First-principles data

At the GGA-PBEsol level, wurtzite GaN with Sc on 33.3% of the cation sites, with the dopants confined to every second basal plane (stress-free, Ga32Sc16N48 cell) (remark: not checked against measurements) shows an electromechanical coupling coefficient k_t² of 5.4 %. At the r2SCAN+rVV10 level, the reaction Si-O + HBr → Si-Br + H-O of one molecule with one Si-O bond in amorphous Si2N2O (at one 1.63 Å bond picked as typical, with the attacked Si bonded to 2 O and 2 N, and the leaving O to 2 Si at an angle of 135° to the bond) (remark: not checked against measurements; a learned potential made the glass) shows an encounter complex energy relative to the infinitely separated molecule and glass of 3.30 eV. According to RPBE//r2SCAN+rVV10, the reaction Co* + CO(g) → Co(CO)* at a top Co atom (originally bonded to 5 Cl) on (101̄4) facet of CoCl₂ (in-plane supercell area: 1.49 nm2) (remark: not checked against measurements; another spin state is close in energy) has a reaction energy for uptake of the ligand of -0.29 eV. According to B2GP-PLYP-D3(BJ)//ωB97X-D3(BJ), gas-phase dissociative attachment (e + RhF(OH) → OH⁻ + RhF) (remark: not checked against measurements) has a thermochemical onset at 0 K of 1.66 eV. According to r2SCAN+rVV10 with HSE06 band edges, a chromium atom occupying a cadmium lattice site in cadmoselite (CdSe) (remark: this method missed its lab check) has a lowest value of q among the stable charge states of 0.00 e. According to r²SCAN, Cu in Fm-3m (in biaxial tension in (110), equal strains in the plane, free along its normal) (remark: past the first instability in r2SCAN) has a tension-positive in-plane direct stress along [001] at the highest stress reached of 25.1 GPa, a tension-positive in-plane direct stress at right angles to [001] at the highest stress reached of 24.4 GPa, a shortest Cu–Cu bond length at peak stress among bonds present in the unstrained crystal of 2.35 Å and a longest Cu–Cu bond length at peak stress (bonds as defined in the unstrained crystal) of 3.08 Å. According to r2SCAN on r2SCAN+rVV10 geometries, an unsupported 6-cation-layer (001) slab cleaved from ferroelectric o-Hf₀.₅Zr₀.₅O₂ (Pca21) (polar axis c, Hf and Zr in alternate planes, 1×2 cell, with 2 × (OH⁻ added on the positive face and H⁺ added on the negative face), doped with 1 Si for Hf per 53 Å² cell, dopants in the outermost cation layer at the polarization's negative face) (remark: not checked against measurements; includes a lasting rearrangement of the host; sensitive to the arrangement of H) has a Δ[E_vac(+P face) − E_vac(−P face)] on doping of -1.35 eV. At the RPBE + transition-state theory with r2SCAN vibrations level, the nickel vacancy in Ni₂Si (nickel silicide) in Pnma (remark: the same calculation in r2SCAN missed its lab check on diffusion in compounds) shows a lg D of the migrating defect in the [001] direction (c axis), D in cm² s⁻¹, 300 °C of -10.4. At the transition-state theory on r2SCAN+rVV10 level, the reaction [C4H9S]* + HfCl4 → Cl* + [C4H9S]HfCl3* at a full inhibitor layer of butanethiol (bound by BuSH + OH* → C4H9S* + H2O; 2.7 per nm²), less one molecule per cell, on amorphous TiO₂ surface bearing 4.1 OH groups per nm² (1.46 nm² surface unit cell, gas-phase pressure of 10 Pa) (remark: not checked against measurements; from a constrained structure, not a true saddle; one patch of a glass that a learned potential made; the constraint may raise the top; the top lies beyond the product, and no barrier on the way was located; with estimated vibrations) shows a log10(A / s⁻¹) for the reaction from the adsorbed state at 250 °C of 13.1. According to transition-state theory on HSE06-D3(BJ)//r2SCAN+rVV10, the reaction O-H* + MoCl5 → O-MoCl4* + HCl at a full inhibitor layer of bis(dimethylamino)dimethylsilane (bound by SiMe2(NMe2)2 + H* → SiC4H12N* + C2H7N; 1.8 per nm²) on amorphous Al₂O₃ surface bearing 7.2 OH groups per nm² (1.11 nm² surface unit cell, gas-phase pressure of 10 Pa) (remark: not checked against measurements; from a constrained structure, not a true saddle; its electronic state is in doubt; one patch of a glass that a learned potential made; the slab has a lower form; the top may be a constrained point on the way into the layer; with estimated vibrations) has an Arrhenius activation energy for reaction from the adsorbed state (400 °C) of 0.22 eV, a log10 k_fwd (k_fwd in s⁻¹, adsorbed reactant) at 400 °C of 10.5, a log10 of the backward rate constant (s⁻¹) at 400 °C of 8.1 and a log10 of the reaction probability at 400 °C of -2.2. According to PBEsol on r2SCAN geometries, a primary knock-on germanium atom in Ge in Fd3̄m (E_PKA = 17.2 eV, one run, T = 0 K, 144 atoms, CN = 4 (Ge), initial velocity along [-1 -0.52 -0.09], 43° off the PKA→bonded neighbor vector, impact parameter b = 1.2 Å to Ge 3.8 Å ahead) (remark: not checked against measurements) has a stored defect energy after relaxation of 4.57 eV. According to r2SCAN+rVV10//rev-vdW-DF2, the reaction CH3O* → CH3* + O* on Mo(110) (remark: not checked against measurements) has an energy change of the surface reaction, each species adsorbed on its own of -1.65 eV. At the HSE06 on r2SCAN geometries level, an In atom (bonded to 5 O; 3.61 Å from the defect) at an O vacancy (charge +2; the missing O was bonded to 4 In; nearest metals In at 2.3 Å, In at 2.5 Å, In at 2.5 Å, In at 2.6 Å and In at 3.1 Å) in amorphous In2O3 (remark: such values missed their lab check, which had only other elements; a learned potential made the glass) shows a ¹¹⁵In NMR quadrupolar coupling parameter C_Q of -225 MHz. At the r²SCAN level, the B20 CoSi(001) / 4 atomic planes of rock-salt TiN(001) / B20 CoSi(001) junction (layers named in order from the bottom, domain matching 1:2:1 in surface cells, strain within 2.4%, close-packed rows offset in azimuth by 23° then 23° relative to the preceding layer) (remark: an idealized interface) shows an interlayer spacing at the TiN/top CoSi interface of 2.37 Å, a shortest N-Si distance across the top TiN/CoSi interface of 1.94 Å, a shortest N-Co distance across the top TiN/CoSi interface of 1.98 Å, a shortest Ti-Si distance across the top TiN/CoSi interface of 2.58 Å and a shortest Ti-Co distance across the top TiN/CoSi interface of 2.53 Å. According to rev-vdW-DF2, the W_Si defect in the topmost plane of the Si-terminated (111) surface of NiSi₂ (off-site relaxation of W) has a height of W relative to the top atomic plane of the clean surface of -2.23 Å, an off-center displacement of W of 2.23 Å, a nearest W–Si separation of 2.48 Å, a nearest W–Ni separation of 2.76 Å, a QTAIM charge of W of 0.19 e and a maximum relaxation distance of any host atom of 0.29 Å. At the harmonic transition-state theory on rev-vdW-DF2 level, the reaction CH3N(C)CH2CN(CH3)CH3* + O* → CH3N(C)CH2CN(CH2)CH3* + OH* on Ni(111) (remark: this method missed its lab check on barriers) shows a log10 of the site-normalized forward rate constant in s⁻¹ at unit coverages, 200 °C of 0.1, a log10 of the site-normalized forward rate constant in s⁻¹ at unit coverages, 300 °C of 2.6, a log10 of the site-normalized forward rate constant in s⁻¹ at unit coverages, 400 °C of 4.3 and a 300 °C reverse rate constant per site at unit coverages, log10(k/s⁻¹) of 3.1. According to RPBE//rev-vdW-DF2, the reaction Al(N(CH3)2)* + H* → Al* + HN(CH3)2* on Al-terminated θ-CuAl2(001) (remark: this method puts whole depositions too far uphill) has an energy change of the surface reaction, each species adsorbed on its own of -0.26 eV. At the HSE06 + transition-state theory with a kT/h prefactor level, a carbon dangling bond with three silicon back bonds near the interface between SiO₂ and the polar surfaces of 4H-SiC (0.8 Å into the 4H-SiC from interface 2, the C face, (000-1), of 4H-SiC against SiO2, total charge -1, reaction: C-H + H in a bond of the channel → bare C + H2) (remark: one path at one site in one model; this method missed its lab check) shows a log10 of the zero-point-energy-corrected forward reaction frequency in Hz (s⁻¹) at 125 °C of 1.1, a log10 of the zero-point-energy-corrected forward reaction frequency in Hz (s⁻¹) at 400 °C of 6.1, a zero-point-corrected log10 of the reverse reaction rate in s⁻¹ at 125 °C of 2.8 and a zero-point-corrected log10 of the reverse reaction rate in s⁻¹ at 400 °C of 7.2. According to r²SCAN, Mg on Zr's site next to interstitial H in monoclinic ZrO2 in P21/c (in its lowest form at each charge) (remark: the pair may not be bound; not checked against measurements) has a lowest eigenvalue of the elastic dipole tensor in charge state -3, with the Fermi level at the VBM (positive for lattice expansion) of -1.8 eV, an intermediate principal double-force moment of the defect (elastic dipole, positive = expansive), charge -3, Fermi level at the top of the valence band of 3.4 eV and a maximum eigenvalue of the elastic dipole tensor P_ij for q = -3 and E_F = E_VBM (positive = expansive) of 16.9 eV. According to HSE06-D3(BJ)//r2SCAN+rVV10, the reaction HfCl4 → HfCl3* + Cl* on monoclinic HfO₂(1̄11) hydroxylated to 2.3 OH/nm² at terminal sites and 2.3 OH/nm² at bridging sites (1.31 nm² periodic slab model) (remark: not checked against measurements; other bonds change too) has a reaction energy before product desorption, relative to the separated reactants of -3.18 eV. According to transition-state theory on r2SCAN+rVV10, dimethylbis(methylcyclopentadienyl)hafnium adsorbed on a full inhibitor layer of bis(dimethylamino)dimethylsilane (bound by SiMe2(NMe2)2 + H* → SiC4H12N* + C2H7N; 2.1 per nm²), less one molecule per cell, on amorphous SiO₂ surface bearing 4.1 OH groups per nm² (1.45 nm² surface unit cell, gas-phase pressure of 10 Pa) (remark: not checked against measurements; one patch of a glass that a learned potential made; the reference layer relaxed to a lower form; the slab has a lower form; with estimated vibrations) has a log10 of the equilibrium site occupancy (fraction of sites) by the intact molecule at 250 °C, neglecting reactions of -7.0. At the r²SCAN level, an H atom (of a hydroxyl; nearest O at 0.981 and 1.83 Å; its O has Zn at 2.07 Å (which has 4 O), In at 2.12 Å (5 O)) at interstitial H (charge +1; as a hydroxyl; nearest metals Zn at 2.4 Å, In at 2.7 Å, In at 2.7 Å, In at 2.7 Å and Ga at 3.4 Å) in amorphous indium gallium zinc oxide with an atomic ratio of In:Ga:Zn = 3:1:2 (remark: such values missed their lab check, which had only other elements; a learned potential made the glass) shows a nuclear quadrupole coupling constant C_Q of ²H of 0.244 MHz and an asymmetry parameter of the nuclear quadrupole interaction of 0.09. At the scalar-relativistic ωB97M-V level, an isolated pair of neutral Mg and Ga atoms (lowest electronic state found, relative to the separate atoms) (remark: not checked against measurements) shows a V(r = 0.5 Å) of 742.0 eV, a V(r = 0.6 Å) of 435.2 eV, a V(r = 0.7 Å) of 264.7 eV, a V(r = 0.8 Å) of 158.0 eV, a V(r = 0.9 Å) of 96.29 eV and a V(r = 1 Å) of 61.02 eV. At the PBE0-D3(BJ)/SMD//B3LYP-D4 with no outer waters and a literature proton hydration energy level, the one-electron reduction of [Ru(OH)₃(H₂O)₃]⁺ to [Ru(OH)₃(H₂O)₃] in aqueous solution (remark: the same calculation in ωB97M-V/SMD missed its lab check; the method's mean absolute error on like measurements is 0.38 V) shows a standard reduction potential vs. SHE of 0.31 V. At the ωB97M-V//ωB97X-D3(BJ) level, the gas-phase dissociation RhOF⁺ → RhF⁺ + O (remark: not checked against measurements) shows an E_diss at 0 K of 2.79 eV. At the RPBE//rev-vdW-DF2 level, the dissociation of adsorbed NH₂N into adsorbed NH₂ and N on Hf/N-terminated HfN(100) (remark: the program warned about an electronic state) shows a reaction barrier measured from the adsorbed reactant of 0.79 eV. According to PBE0-D3(BJ)//ωB97X-D3(BJ), the dissociation of gaseous ZnI into Zn and I atoms (remark: not checked against measurements) has a D_0 of 1.21 eV. According to PBE0-D3(BJ)/SMD//B3LYP-D4, HF₂⁻-induced Si–C bond scission in Si(CH₃)₃–CH₃ (low-k OSG cluster model) in aqueous solution (explicit solvation by 3 extra waters, 1 molar etchant, direct channel, not via an adduct) (remark: this method missed its lab check; the change with temperature is unreliable; B3LYP-D4 and ωB97M-V disagree, so the saddle may be misplaced) has a log10 of the reaction rate per bond in 1/s from the Eyring equation at 80 °C with 1 M etchant of -15.7. According to scalar-relativistic ωB97M-V, a single gas-phase pair of neutral Ru and Re atoms (lowest-energy state found, with respect to the isolated atoms) (remark: not checked against measurements) has a V(r = 0.35 Å) of 10939.3 eV, a V(r = 0.4 Å) of 7488.8 eV, a V(r = 0.45 Å) of 5200.5 eV, a V(r = 0.5 Å) of 3665.7 eV, a V(r = 0.6 Å) of 1964.2 eV and a V(r = 0.7 Å) of 1122.2 eV. At the ωB97M-V without VV10//ωB97X-D3(BJ) level, gaseous SiBr2I2 (name: dibromodiiodosilane) shows a μ_tot of 0.35 D. At the ωB97M-V//ωB97X-D3(BJ) level, gaseous Co(CO)(NO)(PH3) (name: carbonyl(nitrosyl)(phosphine)cobalt) (remark: not checked against measurements; unsure, as CCSD(T) disagrees; spin-contaminated) shows a vertical detachment energy of the anion of 1.34 eV. At the TASK on r2SCAN geometries level, Cd-doped GaAs (F-43m, 6.25% of Ga sites substituted, 1.4×10²¹ cm⁻³) (periodic charge-neutral doping, pristine r2SCAN lattice constants, SOC not included) (remark: not checked against measurements) shows an E_VBM − E_F of 0.318 eV and a Fermi level position below the conduction band minimum of 1.808 eV.